crystal	system	method	remark	εxx^∞ (x ⊥ c)	electronic dielectric constant along [0001]
Zn-Ge co-doped wurtzite GaN with 12.5% Zn and 12.5% Ge on the cation sites	relaxed lattice parameters and positions (zero stress), one Ga36Zn6Ge6N48 SQS, no configurational averaging	LDA	the same calculation in r2SCAN+rVV10 missed its lab check	5.94	6.17
wurtzite AlN with Sr on 12.5% of the cation sites and Hf on 12.5% of the cation sites	stress-free, one quasi-random Al36Sr6Hf6N48 cell	LDA	the same calculation in r2SCAN+rVV10 missed its lab check	5.37	5.55
Sr-Sn co-doped wurtzite GaN with 16.7% Sr and 16.7% Sn on the cation sites	relaxed lattice parameters and positions (zero stress), one Ga32Sr8Sn8N48 SQS, no configurational averaging	LDA	the same calculation in r2SCAN+rVV10 missed its lab check; the gap is narrow, which makes responses unsure	7.02	7.24
Be-Ge co-doped wurtzite GaN with 12.5% Be and 12.5% Ge on the cation sites	relaxed lattice parameters and positions (zero stress), one Ga36Be6Ge6N48 SQS, no configurational averaging	HSE06	the same calculation in r2SCAN+rVV10 missed its lab check	5.06	5.23
Ga-Gd co-doped wurtzite AlN with 4.17% Ga and 4.17% Gd on the cation sites	relaxed lattice parameters and positions (zero stress), one Al44Ga2Gd2N48 SQS, no configurational averaging	LDA	the same calculation in r2SCAN+rVV10 missed its lab check	4.70	4.88
Sr-Ti co-doped wurtzite GaN with 25% Sr and 25% Ti on the cation sites	relaxed lattice parameters and positions (zero stress), one Ga24Sr12Ti12N48 SQS, no configurational averaging	LDA	the same calculation in r2SCAN+rVV10 missed its lab check	6.96	6.91
wurtzite ZnO alloyed with Ca at 25% of the cation sites	(0001) film, equibiaxial strain -2%, one SQS realization, cell contents Zn36Ca12O48	LDA	the same calculation in r2SCAN+rVV10 missed its lab check	4.30	4.39
Li-Zr co-doped wurtzite GaN with 8.33% Li and 16.7% Zr on the cation sites	relaxed lattice parameters and positions (zero stress), one Ga36Zr8Li4N48 SQS, no configurational averaging	HSE06	the same calculation in r2SCAN+rVV10 missed its lab check	5.45	5.58